Computed values

compound, system, functional, remark, result
"Ge(100)-(2×1), with one H on each dimer atom", "ordered monolayer of the alkene C12H7F17 (Ge-H* + R-CH=CH2 → Ge-CH2CH2R*, R = 1H,1H,2H,2H-perfluorodecyl), 3.13 molecules per nm², 2 per cell", r²SCAN+rVV10 on rev-vdW-DF2 geometries, not checked against measurements, energy of reaction per attached molecule starting from the unfunctionalised substrate and the gas (negative if downhill) -2.29 eV
bare (111)-oriented copper surface, "ordered monolayer of the alkyne C14H26 (R-C≡CH → RCC* + ½ H2, R = dodecyl), molecular coverage 4.55 nm⁻², 1 per periodic cell", optB88-vdW on rev-vdW-DF2 geometries, not checked against measurements, energy of reaction per attached molecule starting from the unfunctionalised substrate and the gas (negative if downhill) -2.01 eV
bare m-HfO2(001) surface, "ordered monolayer of the thiol C4H10S (R-SH → RS* + H*, R = butyl, H* on a surface anion), molecular coverage 3.79 nm⁻², 1 per periodic cell", BEEF-vdW on rev-vdW-DF2 geometries, not checked against measurements, energy of reaction per attached molecule starting from the unfunctionalised substrate and the gas (negative if downhill) -1.14 eV
bare (101)-oriented anatase TiO2 substrate, "ordered monolayer of the phosphonic acid C2H7O3P (R-PO(OH)2 → RPO3H* + H*, R = ethyl, H* on a surface anion), molecular coverage 3.45 nm⁻², 2 per periodic cell", optB88-vdW on rev-vdW-DF2 geometries, not checked against measurements, energy of reaction per attached molecule starting from the unfunctionalised substrate and the gas (negative if downhill) -2.50 eV
uncoated Cu2O(111) substrate, "ordered monolayer of the thiol C7H8S (R-SH → RS* + H*, R = benzyl, H* on a surface anion), molecular coverage 3.23 nm⁻², 1 per periodic cell", rev-vdW-DF2, not checked against measurements; a non-stoichiometric surface may be more stable; includes a rearrangement of the surface, "energy of reaction per attached molecule starting from the unfunctionalised substrate and the gas (negative if downhill) -2.09 eV; ΔE_rxn per unit area (vs uncoated surface + gas, negative if exothermic) -6.7 eV/nm²"
bare (0001)-oriented ruthenium surface, "ordered monolayer of the sulfonic acid C8H18O3S (R-SO3H → RSO3* + ½ H2, R = octyl), molecular coverage 3.17 nm⁻², 1 per periodic cell", BEEF-vdW on rev-vdW-DF2 geometries, not checked against measurements, energy of reaction per attached molecule starting from the unfunctionalised substrate and the gas (negative if downhill) -1.83 eV; bare-substrate work function 5.23 eV
clean (0001) facet of α-phase Al2O3, "ordered monolayer of the phosphonic acid C11H25O3P (R-PO(OH)2 → RPO3H* + H*, R = undecyl, H* on a surface anion), molecular coverage 5.11 nm⁻², 1 per periodic cell", r²SCAN+rVV10 on rev-vdW-DF2 geometries, "not checked against measurements; protons moved, so the layer isn't quite the equation's product; includes a rearrangement of the surface", energy of reaction per attached molecule starting from the unfunctionalised substrate and the gas (negative if downhill) -4.55 eV
bare (110)-oriented molybdenum surface, "ordered monolayer of the amine C6H7N (R-NH2 → RNH2*, R = phenyl), molecular coverage 4.77 nm⁻², 2 per periodic cell", rev-vdW-DF2, not checked against measurements, "energy of reaction per attached molecule starting from the unfunctionalised substrate and the gas (negative if downhill) -1.05 eV; ΔE_rxn per unit area (vs uncoated surface + gas, negative if exothermic) -5.0 eV/nm²; bare-substrate work function 4.84 eV"
uncoated TiN(100) substrate, "ordered monolayer of the thiol C4H10S (R-SH → RS* + ½ H2, R = butyl), molecular coverage 3.74 nm⁻², 1 per periodic cell", r²SCAN+rVV10 on rev-vdW-DF2 geometries, not checked against measurements, energy of reaction per attached molecule starting from the unfunctionalised substrate and the gas (negative if downhill) -1.58 eV; bare-substrate work function 2.80 eV
bare (110)-oriented tungsten surface, "ordered monolayer of the phosphonic acid C6H7O3P (R-PO(OH)2 → RPO3H* + ½ H2, R = phenyl), molecular coverage 3.54 nm⁻², 1 per periodic cell", BEEF-vdW on rev-vdW-DF2 geometries, not checked against measurements, energy of reaction per attached molecule starting from the unfunctionalised substrate and the gas (negative if downhill) -2.55 eV; bare-substrate work function 5.05 eV
α-cristobalite SiO2(101) with 4.9 Q³ silanols per nm², "ordered monolayer of the silanetriol C4H12O3Si (O-H* + R-Si(OH)3 → O-Si(OH)2R* + H2O, R = butyl), molecular coverage 4.9 nm⁻², 2 per periodic cell", rev-vdW-DF2, not checked against measurements; the silanes aren't cross-linked, "energy of reaction per attached molecule starting from the unfunctionalised substrate and the gas (negative if downhill) -0.96 eV; ΔE_rxn per unit area (vs uncoated surface + gas, negative if exothermic) -4.7 eV/nm²"
bare Co(0001), "ordered monolayer of the amine C12H27N (R-NH2 → RNH2*, R = dodecyl), 4.76 molecules per nm², 1 per cell", optB88-vdW on rev-vdW-DF2 geometries, not checked against measurements, energy of reaction per attached molecule starting from the unfunctionalised substrate and the gas (negative if downhill) -2.12 eV